| Formula | Space group | System | Functional | Remark | Result | experiment |
|---|---|---|---|---|---|---|
| ordered In0.25Al0.75N | Pm | neutral Al_In defect, 32-atom simulation cell | HSE06 | - | computed largest gap near E_F 3.559 eV; computed energy separation between the highest filled and lowest empty states 3.559 eV | - |
| AsHg2I | R3m | neutral V_I defect, 28-atom simulation cell | r2SCAN | - | DOS within ~0.4 eV of E_F 0.163 states/eV per atom | - |
| CMoTi | P3m1 | B_C defect, 1 of 9 replaced | PET-MAD-S 1.6 (machine-learned potential) | - | ΔE_sub 0.75 eV | - |
| ordered WS0.5Se1.5 | P3m1 | neutral S_i defect, 24 atoms per supercell, pure elements as reference | optB88-vdW | - | defect formation energy 1.98 eV | - |
| (111)-oriented fluorite-type cobalt disilicide surface | - | slab thickness = 12.2 Å | LDA | - | work function φ 5.18 eV | CoSi2 (Fm-3m): work function = 4.4 eV |
| (001)-oriented trirutile lithium hexafluorotitanate surface | - | slab thickness = 17.8 Å | LDA | - | E_vac − E_VBM 8.61 eV | - |
| W2Mo2S3Se5 | Pm | neutral Cu interstitial, 24-atom cell, from the pure elements | PBE+D3(BJ) | - | defect formation energy 1.57 eV | - |
| K4P2Zn | R-3m | neutral V_Zn defect, 28-atom simulation cell | PBEsol | doubtful | net μ_spin per cell 0.250 Bohr magnetons; largest local magnetic moment (spin contribution) 0.041 Bohr magnetons | - |
| CaMo2O8Pb | I-4 | - | PBEsol | - | Voigt–Reuss–Hill shear modulus 30.69 GPa; Hill Young's modulus E_H 81.26 GPa; C11 125.9 GPa; C12 64.74 GPa | - |
| ordered As2SSeBr1.5Cl0.5 | Pm | - | LDA | - | effective mass of electrons 0.32 m0 | - |
| Ag9AuBiIn | Amm2 | - | PBEsol | - | heat of formation -0.01 eV/atom | - |
| PdPtGeSi | Pmn21 | (100) surface, 3.6 Å film | PET-OMat-S (machine-learned potential) | - | specific surface energy 0.87 J/m² | - |